DFT results

aqueous cleavage of the Si-Br bond of Si(SiH3)3-Br (a cluster model of silicon after a halogen's etch) by water (helped by F⁻), 3 further explicit waters, etchant at 1 mol/L, associative path
functional: ωB97M-V/SMD//B3LYP-D4
remark: this method missed its lab check; the change with temperature is unreliable; rough, as its top isn't a saddle
Gibbs energy barrier at 80 °C (largest rise from the reactants or any minimum reached first): 32.1 kJ/mol
log10 of the Eyring rate per bond in s⁻¹ (80 °C, 1 mol/L of etchant): 8.1

the aqueous cleavage of the Si-N bond of Si(NHSiH3)(NH2)2-NH2 (a cluster model of silicon nitride) by two HF, 3 further explicit waters, etchant at 1 mol/L, its parts already together, associative path
functional: ωB97M-V/SMD//B3LYP-D4
remark: this method missed its lab check; the change with temperature is unreliable; ωB97M-V's Si-N barriers are far below those from measured etch rates
Gibbs energy barrier at 80 °C (largest rise from the reactants or any minimum reached first, even off the path): 43.4 kJ/mol
log10 of the Eyring rate per bond in s⁻¹ (80 °C, 1 mol/L of preassociated etchant): 6.5

Si-Si scission by F⁻(aq) (Si model cluster: Si(SiH3)F2-SiH3), 6 further explicit waters, etchant at 1 mol/L, associative path
functional: ωB97M-V/SMD//B3LYP-D4
remark: this method missed its lab check; the change with temperature is unreliable
Gibbs energy barrier at 80 °C (largest rise from the reactants or any minimum reached first, even off the path): 62.4 kJ/mol
log10 of the Eyring rate per bond in s⁻¹ (80 °C, 1 mol/L of etchant): 3.6

the aqueous cleavage of the Si-Si bond of SiF3-SiH2BH3⁻ (a cluster model of boron-doped silicon) by F⁻, 3 further explicit waters, etchant at 1 mol/L, associative path
functional: ωB97M-V/SMD//B3LYP-D4
remark: this method missed its lab check; the change with temperature is unreliable; continuum solvation is poor at so high a charge; a lower path may exist
Gibbs energy barrier at 80 °C (largest rise from the reactants or any minimum reached first): 144.1 kJ/mol
log10 of the Eyring rate per bond in s⁻¹ (80 °C, 1 mol/L of etchant): -8.5

aqueous cleavage of the Ga-O bond of Ga(OH)2(H2O)-OIn(OH)2(H2O) (a cluster model of an oxide of In, Ga, Zn or Sn, such as IGZO or ITO) by HF2⁻, 3 further explicit waters, etchant at 1 mol/L, a path on which the metal first binds the new group
functional: ωB97M-V/SMD//B3LYP-D4
remark: this method missed its lab check; the change with temperature is unreliable; rough, as its top isn't a saddle; the metal has fewer neighbors than in many solids, so may react far more easily than its film; the metal may hold too few waters; ωB97M-V's barriers on metals are below measured ones; forms with a further bridge, which can be much lower, were left out
Gibbs energy barrier at 80 °C (largest rise from the reactants or any minimum reached first): 37.2 kJ/mol
log10 of the Eyring rate per bond in s⁻¹ (80 °C, 1 mol/L of etchant): 7.4

Mo–O bond cleavage in MoO2(OH)-OMoO2OH (a cluster model of MoO3) by NH3 in aqueous solution, 3 further explicit waters, etchant at 1 mol/L, a path on which the metal first binds the new group
functional: ωB97M-V/SMD//B3LYP-D4
remark: this method missed its lab check; the change with temperature is unreliable; B3LYP-D4 and ωB97M-V disagree, so the saddle may be misplaced; the metal has fewer neighbors than in many solids, so may react far more easily than its film; the metal may hold too few waters; ωB97M-V's barriers on metals are below measured ones; forms with a further bridge, which can be much lower, were left out
Gibbs energy barrier at 80 °C (largest rise from the reactants or any minimum reached first): 55.2 kJ/mol
log10 of the Eyring rate per bond in s⁻¹ (80 °C, 1 mol/L of etchant): 4.7

Ta2O5 etching by aqueous HF2⁻ plus NH4⁺ (cluster TaO(OH)2-OTaO(OH)2, Ta-O bond broken), 3 further explicit waters, etchant at 1 mol/L, its parts already together, a path on which the metal first binds the new group
functional: ωB97M-V/SMD//B3LYP-D4
remark: this method missed its lab check; the change with temperature is unreliable; rough, as its top isn't a saddle; the metal has fewer neighbors than in many solids, so may react far more easily than its film; the metal may hold too few waters; ωB97M-V's barriers on metals are below measured ones; forms with a further bridge, which can be much lower, were left out
Gibbs energy barrier at 80 °C (largest rise from the reactants or any minimum reached first): 62.9 kJ/mol
log10 of the Eyring rate per bond in s⁻¹ (80 °C, 1 mol/L of preassociated etchant): 3.6

breaking of the Sc-N bond in a cluster model of ScN, Sc(OH)F(H2O)-NHSc(OH)2(H2O), on reaction with HF2⁻ in the aqueous phase, 3 further explicit waters, etchant at 1 mol/L, a path on which the metal first binds the new group
functional: ωB97M-V/SMD//B3LYP-D4
remark: this method missed its lab check; the change with temperature is unreliable; the metal has fewer neighbors than in many solids, so may react far more easily than its film; the metal may hold too few waters; ωB97M-V's barriers on metals are below measured ones; forms with a further bridge, which can be much lower, were left out
Gibbs energy barrier at 80 °C (largest rise from the reactants or any minimum reached first): 49.6 kJ/mol
log10 of the Eyring rate per bond in s⁻¹ (80 °C, 1 mol/L of etchant): 5.5

the aqueous cleavage of the Si-N bond of SiH(NH2)2-NHSiH3 (a cluster model of hydrogen-rich nitride or polysilazane) by water (helped by H3PO4), 3 further explicit waters, etchant at 1 mol/L, associative path
functional: ωB97M-V/SMD//B3LYP-D4
remark: this method missed its lab check; the change with temperature is unreliable; probably overstates the barrier, as another protonated group would leave first; another of the molecules may react from a side branch more easily; ωB97M-V's Si-N barriers are far below those from measured etch rates
Gibbs energy barrier at 80 °C (largest rise from the reactants or any minimum reached first): 54.0 kJ/mol
log10 of the Eyring rate per bond in s⁻¹ (80 °C, 1 mol/L of etchant): 4.9
Gibbs energy barrier at 160 °C (largest rise from the reactants or any minimum reached first): 57.1 kJ/mol
log10 of the Eyring rate per bond in s⁻¹ (160 °C, 1 mol/L of etchant): 6.1

aqueous oxidation of the Si-H bond of SiH(NH2)2-H (a cluster model of hydrogen-rich nitride or polysilazane) by peracetic acid, 3 further explicit waters, etchant at 1 mol/L, multistep oxidation
functional: ωB97M-V/SMD//B3LYP-D4
remark: this method missed its lab check; the change with temperature is unreliable; probably overstates the barrier, as another protonated group would leave first
Gibbs energy barrier at 80 °C (largest rise from the reactants or any minimum reached first): 59.9 kJ/mol
log10 of the Eyring rate per bond in s⁻¹ (80 °C, 1 mol/L of etchant): 4.0

the aqueous cleavage of the Si-Si bond of SiH(SiH3)F-SiH3 (a cluster model of silicon) by water (helped by NH3), 3 further explicit waters, etchant at 1 mol/L, associative path
functional: ωB97M-V/SMD//B3LYP-D4
remark: this method missed its lab check; the change with temperature is unreliable
Gibbs energy barrier at 80 °C (largest rise from the reactants or any minimum reached first): 57.5 kJ/mol
log10 of the Eyring rate per bond in s⁻¹ (80 °C, 1 mol/L of etchant): 4.4

Sn-O bond-breaking step in wet etching of SnO (modeled by the Sn(OH)-OSnOH cluster) by liquid water, 3 further explicit waters, in pure water, hydrolysis
functional: ωB97M-V/SMD//B3LYP-D4
remark: this method missed its lab check; the change with temperature is unreliable; rough, as its top isn't a saddle; the metal has fewer neighbors than in many solids, so may react far more easily than its film; the metal may hold too few waters; ωB97M-V's barriers on metals are below measured ones; forms with a further bridge, which can be much lower, were left out
Gibbs energy barrier at 80 °C (largest rise from the reactants or any minimum reached first): 22.6 kJ/mol
log10 of the Eyring rate per bond in s⁻¹ (80 °C, in pure water): 9.5
Gibbs energy barrier at 160 °C (largest rise from the reactants or any minimum reached first): 21.9 kJ/mol
log10 of the Eyring rate per bond in s⁻¹ (160 °C, in pure water): 10.3

reaction in which Br2 oxidises the Ge–Ge bond of the germanium model fragment GeH2(GeH3)-GeH3 in an aqueous medium, 3 further explicit waters, etchant at 1 mol/L, one-step oxidation
functional: ωB97M-V/SMD//B3LYP-D4
remark: this method missed its lab check; the change with temperature is unreliable; ωB97M-V's barriers for Ge and SiGe are far above those from measured etch rates
Gibbs energy barrier at 80 °C (largest rise from the reactants or any minimum reached first): 113.5 kJ/mol
log10 of the Eyring rate per bond in s⁻¹ (80 °C, 1 mol/L of etchant): -3.9

aqueous silicon–hydrogen bond oxidation in the Si(SiH3)F2–H cluster model of Si with ClO⁻ as the oxidant, 3 further explicit waters, etchant at 1 mol/L, multistep oxidation
functional: ωB97M-V/SMD//B3LYP-D4
remark: this method missed its lab check; the change with temperature is unreliable; only the oxidant's O transfer was searched, and its Cl transfer may be much faster
Gibbs energy barrier at 80 °C (largest rise from the reactants or any minimum reached first): 57.0 kJ/mol
log10 of the Eyring rate per bond in s⁻¹ (80 °C, 1 mol/L of etchant): 4.4

aqueous cleavage of the Si-O bond of Si(CH=CH2)(CH3)2-OSiH3 (a cluster model of a silylated oxide or low-k film) by water (helped by H3PO4), 3 further explicit waters, etchant at 1 mol/L, associative path
functional: ωB97M-V/SMD//B3LYP-D4
remark: this method missed its lab check; the change with temperature is unreliable
Gibbs energy barrier at 80 °C (largest rise from the reactants or any minimum reached first): 113.4 kJ/mol
log10 of the Eyring rate per bond in s⁻¹ (80 °C, 1 mol/L of etchant): -3.9
Gibbs energy barrier at 160 °C (largest rise from the reactants or any minimum reached first): 129.5 kJ/mol
log10 of the Eyring rate per bond in s⁻¹ (160 °C, 1 mol/L of etchant): -2.7

Al–N bond cleavage in Al(OH)2(H2O)-NHAl(OH)2(H2O) (a cluster model of AlN) by HCl in aqueous solution, 3 further explicit waters, etchant at 1 mol/L, its parts already together, direct path with no adduct
functional: ωB97M-V/SMD//B3LYP-D4
remark: this method missed its lab check; the change with temperature is unreliable; the metal has fewer neighbors than in many solids, so may react far more easily than its film; the metal may hold too few waters; ωB97M-V's barriers on metals are below measured ones; forms with a further bridge, which can be much lower, were left out
Gibbs energy barrier at 80 °C (largest rise from the reactants or any minimum reached first): 62.0 kJ/mol
log10 of the Eyring rate per bond in s⁻¹ (80 °C, 1 mol/L of preassociated etchant): 3.7